Computed values

r2SCAN+rVV10 predicts that glassy Si0.41Mg0.31Al0.28O1.55 (remark: a learned potential made the glass; this method failed its lab check; its conductivities tend to be low) has an Allen-Feldman thermal conductivity at 600 K of 1.34 W/m-K.
r2SCAN+rVV10 predicts that amorphous Ge25Sb9Se61Te5 (remark: a learned potential made the glass; this method failed its lab check; its conductivities tend to be low) has an Allen-Feldman thermal conductivity at 100 K of 0.129 W/m-K, an Allen-Feldman thermal conductivity at 150 K of 0.137 W/m-K, an Allen-Feldman thermal conductivity at 200 K of 0.141 W/m-K, an Allen-Feldman thermal conductivity at 250 K of 0.143 W/m-K, an Allen-Feldman thermal conductivity at 400 K of 0.145 W/m-K and an Allen-Feldman thermal conductivity at 500 K of 0.146 W/m-K.
r2SCAN+rVV10 gives glassy Si0.56C0.31O0.06H0.07 (density 2.171 g/cm³) (remark: a learned potential made the glass; this method failed its lab check; its conductivities tend to be low) an Allen-Feldman thermal conductivity at 100 K of 0.319 W/m-K, an Allen-Feldman thermal conductivity at 150 K of 0.465 W/m-K, an Allen-Feldman thermal conductivity at 200 K of 0.560 W/m-K, an Allen-Feldman thermal conductivity at 250 K of 0.623 W/m-K, an Allen-Feldman thermal conductivity at 400 K of 0.716 W/m-K and an Allen-Feldman thermal conductivity at 500 K of 0.744 W/m-K.
r2SCAN+rVV10 gives glassy Ga0.24Se0.76 (remark: a learned potential made the glass; this method failed its lab check; its conductivities tend to be low) an Allen-Feldman thermal conductivity at 600 K of 0.157 W/m-K.